Computed values

boron arsenide (F-43m, no. 216), strained along the (100) plane normal, no lateral cell relaxation | GGA-PBEsol | tensile stress (true) at 1.2% extension 3.29 GPa | tensile stress (true) at 3% extension 8.05 GPa | tensile stress (true) at 6% extension 15.5 GPa | tensile stress (true) at 9% extension 22.3 GPa | tensile stress (true) at 12% extension 28.5 GPa | tensile stress (true) at 15% extension 34.0 GPa
cadmium sulfide (P63mc, no. 186), wurtzite phase, under uniaxial tensile stress in the [2-1-10] direction | RPBE | tensile stress (true) at 1% extension 0.48 GPa | tensile stress (true) at 2.5% extension 1.16 GPa | tensile stress (true) at 5% extension 2.26 GPa | tensile stress (true) at 7.5% extension 3.24 GPa | tensile stress (true) at 10% extension 4.10 GPa | tensile stress (true) at 12.5% extension 4.84 GPa
disilicon dinitride oxide (Cmc21, no. 36), sinoite, cell setting a > b > c, stretched along [001] with the remaining stresses relaxed | GGA-PBEsol | tensile stress (true) at 1% extension 3.00 GPa | tensile stress (true) at 2.5% extension 7.50 GPa | tensile stress (true) at 5% extension 14.9 GPa | tensile stress (true) at 7.5% extension 22.2 GPa | tensile stress (true) at 10% extension 29.1 GPa | tensile stress (true) at 12.5% extension 35.3 GPa
titanium aluminide (P4/mmm, no. 123), L1₀, constant hydrostatic pressure of −2 GPa, tensile loading along [001], remaining stress components relaxed, stress and strain relative to the hydrostatically stretched reference | RPBE | tensile stress (true) at 1% extension 1.12 GPa | tensile stress (true) at 2.5% extension 2.80 GPa
Cu (Fm-3m), ordered alloy with P on 1 of 16 Cu sites, neutral Cu15P cell of symmetry Im-3m, in tension along [110], other stresses relaxed | r2SCAN meta-GGA | tensile stress (true) at 1% extension 1.26 GPa | tensile stress (true) at 2.5% extension 2.76 GPa | tensile stress (true) at 5% extension 4.24 GPa | tensile stress (true) at 6.2% extension 4.53 GPa | tensile stress (true) at 7.5% extension 4.56 GPa | tensile stress (true) at 8.8% extension 4.46 GPa
W (Im-3m), ordered alloy with Cr on 1 of 16 W sites, neutral W15Cr cell of symmetry Pm-3m, in tension along [100], other stresses relaxed | r2SCAN meta-GGA (remark: run without spin, though a magnetic state lies lower at the highest stress) | tensile stress (true) at 1% extension 4.19 GPa | tensile stress (true) at 2.5% extension 9.99 GPa | tensile stress (true) at 5% extension 18.6 GPa | tensile stress (true) at 7.5% extension 25.5 GPa | tensile stress (true) at 10% extension 29.6 GPa | tensile stress (true) at 12.5% extension 31.3 GPa
ruthenium (Fm-3m, no. 225), under uniaxial tension along [210], all other stress components relaxed | RPBE (remark: past the first instability in r2SCAN) | tensile stress (true) at 20% extension 31.9 GPa
platinum silicide (Pnma, no. 62), MnP structure with b < a < c, under uniaxial tensile stress in the [001] direction | RPBE (remark: in r2SCAN the structure is unstable, or nearly so, even before it's strained) | tensile stress (true) at 1% extension 1.74 GPa | tensile stress (true) at 2.5% extension 4.26 GPa | tensile stress (true) at 5% extension 7.98 GPa | tensile stress (true) at 7.5% extension 11.0 GPa | tensile stress (true) at 10% extension 13.0 GPa | tensile stress (true) at 12.5% extension 14.2 GPa